{"formula": "Ni5Pt3O12", "sg": "P1", "case": "(100) surface", "xc": "DFT-r2SCAN", "adsorption energy of H2O by r2SCAN [eV]": -1.18, "adsorption energy of NH3 by r2SCAN [eV]": -1.89, "adsorption energy of H2O less that of NH3 by r2SCAN [eV]": 0.71}
{"formula": "BiIn31Sn8S32", "sg": "R3, no. 146", "xc": "HSEsol", "volume [Å³ per atom]": 26}
{"formula": "Zn3Ta6N4", "sg": "R-3m, no. 166", "xc": "DFT-r2SCAN", "formation energy [eV per atom]": -0.7}
{"formula": "Mn2FeIr5", "sg": "Amm2", "xc": "DFT-r2SCAN", "largest atomic moment [μB]": 3.38, "magnetisation [T]": 0.00, "size of the spin polarisation at Fermi level [%]": 0.00}
{"formula": "BaCaSiO4", "sg": "P3, no. 143", "xc": "r2SCAN+U ΔSCF, scaled to measurement", "remark": "in a strongly distorted host", "estimated energy of Ce³⁺'s lowest 4f-5d absorption [eV]": 3.27}
{"formula": "HfZr2GeO8", "sg": "I-42m, no. 121", "xc": "DFT-r2SCAN", "net magnetic moment [μB per atom]": 0.0}
{"formula": "perovskite CaFeO3", "sg": "Pnma, no. 62", "xc": "r2SCAN+U", "density [g/cm³]": 4.46, "energy above competing phases [meV/atom]": -18, "states at Fermi level [per eV per atom]": 0.12}
{"formula": "LaYS2F2", "sg": "P6_3mc, no. 186", "xc": "r2SCAN+rVV10", "volume [Å³ per atom]": 21}
{"formula": "CaYAl", "sg": "P6_3/mmc, no. 194", "xc": "DFT-r2SCAN", "volume [Å³ per atom]": 27}
{"formula": "TiSn2O4", "sg": "P4_2/mbc, no. 135", "xc": "r2SCAN+U", "volume [Å³ per atom]": 15}
{"formula": "La16Ni7VO24F16", "sg": "P1, no. 1", "xc": "r2SCAN+U", "formation energy [eV per atom]": -3.4}
{"formula": "ErBeAl", "sg": "P6_3mc, no. 186", "xc": "DFT-r2SCAN", "formation energy [eV per atom]": -0.3}
{"formula": "U3ZrN4", "sg": "Cmmm, no. 65", "xc": "DFT-r2SCAN", "net magnetic moment [μB per atom]": 0.7}
{"formula": "MnFe4CoSb4", "sg": "I-4, no. 82", "xc": "DFT-r2SCAN", "density [g/cm³]": 7.28, "energy above competing phases [meV/atom]": 209, "cohesive energy [eV/atom]": 3.57, "states at Fermi level [per eV per atom]": 0.53}
{"formula": "SrIr2Si2", "sg": "I4/mmm, no. 139", "case": "neutral strontium-site vacancy, in the strontium-rich limit", "xc": "DFT-r2SCAN", "formation energy [eV]": 3.4}
{"formula": "Ni8N", "sg": "Pmma, no. 51", "xc": "DFT-r2SCAN", "density [g/cm³]": 8.69, "energy above competing phases [meV/atom]": 70, "cohesive energy [eV/atom]": 4.60, "states at Fermi level [per eV per atom]": 1.09}
{"formula": "CsPt6Te2", "sg": "P4/mmm, no. 123", "xc": "r2SCAN+rVV10", "volume [Å³ per atom]": 22}
{"formula": "KNdCl4", "sg": "P4/nbm", "xc": "r2SCAN+rVV10", "remark": "4f levels left out", "theoretical band gap [eV]": 3.9}
{"formula": "NiAs-type PtBi (11-20) surface", "sg": "P6_3/mmc, no. 194", "xc": "DFT-r2SCAN", "adsorption energy of whole H2S in r2SCAN [eV]": -0.25}
{"formula": "Sc2Ta3Hg2C4", "sg": "R-3m, no. 166", "xc": "DFT-r2SCAN", "remark": "with spin-orbit coupling", "energy above competing phases [meV/atom]": 37}
{"formula": "Mg4HfPd4Al", "sg": "Cmmm", "xc": "DFT-r2SCAN", "net magnetic moment [μB per atom]": 0.0}
{"formula": "Li2Mg3BeIn2Te8", "sg": "C2, no. 5", "xc": "DFT-HSE06", "theoretical band gap with spin-orbit coupling [eV]": 2.34}
{"formula": "Mg3WN4", "sg": "Pm, no. 6", "xc": "r2SCAN+rVV10", "density [g/cm³]": 5.06, "energy above competing phases [meV/atom]": 27, "cohesive energy [eV/atom]": 5.21}
{"formula": "Rh2In2Sn (001) surface", "sg": "P2_1/m, no. 11", "case": "slab: large", "xc": "RPBE", "adsorption energy of H by RPBE [eV]": -0.18, "adsorption energy of S by RPBE [eV]": -0.60, "adsorption energy of H less that of S by RPBE [eV]": 0.42}
{"formula": "GdBe2Ge2", "sg": "I4/mmm, no. 139", "xc": "DFT-r2SCAN", "largest atomic moment [μB]": 7.09, "magnetisation [T]": 0.00, "size of the spin polarisation at Fermi level [%]": 0.00, "lead of parallel spins over the best other order [meV per magnetic atom]": -19}
{"formula": "Mg2VO3", "sg": "Immm, no. 71", "xc": "DFT-HSE06", "net magnetic moment [μB per atom]": 0.0}
{"formula": "Rh7In3Sn6", "sg": "P-31m, no. 162", "xc": "DFT-r2SCAN", "density [g/cm³]": 10.01, "energy above competing phases [meV/atom]": 73, "cohesive energy [eV/atom]": 4.46, "states at Fermi level [per eV per atom]": 0.35}
{"formula": "Ca2Fe6O11", "sg": "R32, no. 155", "xc": "r2SCAN+U", "volume [Å³ per atom]": 12}
{"formula": "Li5Ba6Cu5MgGe4Si2S24", "sg": "P1, no. 1", "case": "phosphorus atom occupying a sulfur lattice site", "xc": "r2SCAN, against HSE06's band edges", "defect's acceptor level, above the valence-band top [eV]": 1.03, "defect's deepest level, from the nearer band edge [eV]": 1.03, "defect's classical barrier to capture [eV]": 3.53}
{"formula": "CuAl2SCl5", "sg": "Pmna", "xc": "DFT-r2SCAN", "formation energy [eV per atom]": -1.4}
{"formula": "CoSn8", "sg": "P-62m, no. 189", "xc": "r2SCAN+rVV10", "density [g/cm³]": 7.53, "energy above competing phases [meV/atom]": 128, "cohesive energy [eV/atom]": 3.51, "states at Fermi level [per eV per atom]": 0.53}
{"formula": "KTlZnB2O5", "sg": "P-1, no. 2", "xc": "DFT-r2SCAN", "volume [Å³ per atom]": 15}